DFT results

r2SCAN+rVV10 run on tetragonal SrOsB [No. 129] finished: magnetic moment = 0.0 μB/atom